Computed values

[r2SCAN] beta-MoGe2 [I4/mmm]: spin polarisation of the current, negative for the minority spin = 0.00 %, lowest plasma frequency of any direction = 2.01 eV, highest plasma frequency of any direction = 2.57 eV, resistivity times mean free path = 55.6 10⁻¹⁶ Ω m², resistivity times mean free path, along the best axis = 43.3 10⁻¹⁶ Ω m², resistivity times mean free path, along the worst axis = 64.7 10⁻¹⁶ Ω m²
[r2SCAN] SnP [Cmcm]: spin polarisation of the current, negative for the minority spin = 0.00 %, lowest plasma frequency of any direction = 1.67 eV, highest plasma frequency of any direction = 8.67 eV, resistivity times mean free path = 12.3 10⁻¹⁶ Ω m², resistivity times mean free path, along the best axis = 8.5 10⁻¹⁶ Ω m², resistivity times mean free path, along the worst axis = 99.6 10⁻¹⁶ Ω m²
[r2SCAN] orthorhombic BiPb2Tl4 [#71]: spin polarisation of the current, negative for the minority spin = 0.00 %, lowest plasma frequency of any direction = 6.12 eV, highest plasma frequency of any direction = 6.67 eV, resistivity times mean free path = 12.9 10⁻¹⁶ Ω m², resistivity times mean free path, along the best axis = 11.1 10⁻¹⁶ Ω m², resistivity times mean free path, along the worst axis = 14.3 10⁻¹⁶ Ω m²
[r2SCAN+rVV10] Zr2Se3 [C2/m]: spin polarisation of the current, negative for the minority spin = 0.00 %, root-mean-square Fermi velocity = 5.05 10⁵ m/s, lowest plasma frequency of any direction = 2.92 eV, resistivity times mean free path = 19.0 10⁻¹⁶ Ω m², resistivity times mean free path, along the best axis = 16.6 10⁻¹⁶ Ω m², resistivity times mean free path, along the worst axis = 26.3 10⁻¹⁶ Ω m²
[r2SCAN+rVV10] orthorhombic YTe2S [#63]: spin polarisation of the current, negative for the minority spin = 0.00 %, root-mean-square Fermi velocity = 17.52 10⁵ m/s, lowest plasma frequency of any direction = 0.31 eV, resistivity times mean free path = 18.8 10⁻¹⁶ Ω m², resistivity times mean free path, along the best axis = 12.1 10⁻¹⁶ Ω m², plasma frequency along a = 8.10 eV
[r2SCAN+rVV10] orthorhombic BeYGe2 [#63]: spin polarisation of the current, negative for the minority spin = 0.00 %, root-mean-square Fermi velocity = 8.69 10⁵ m/s, lowest plasma frequency of any direction = 2.30 eV, resistivity times mean free path = 14.8 10⁻¹⁶ Ω m², resistivity times mean free path, along the best axis = 8.0 10⁻¹⁶ Ω m², resistivity times mean free path, along the worst axis = 58.1 10⁻¹⁶ Ω m²
[r2SCAN+rVV10] tetragonal Bi4BaRb2CsO12 [#123]: spin polarisation of the current, negative for the minority spin = 0.00 %, root-mean-square Fermi velocity = 9.75 10⁵ m/s, lowest plasma frequency of any direction = 2.73 eV, resistivity times mean free path = 59.0 10⁻¹⁶ Ω m², resistivity times mean free path, along the best axis = 55.2 10⁻¹⁶ Ω m², resistivity times mean free path, along the worst axis = 68.5 10⁻¹⁶ Ω m²
[r2SCAN] orthorhombic CoNbGe [#62]: spin polarisation of the current, negative for the minority spin = 0.00 %, lowest plasma frequency of any direction = 1.31 eV, highest plasma frequency of any direction = 1.78 eV, resistivity times mean free path = 45.2 10⁻¹⁶ Ω m², resistivity times mean free path, along the best axis = 35.5 10⁻¹⁶ Ω m², resistivity times mean free path, along the worst axis = 56.7 10⁻¹⁶ Ω m²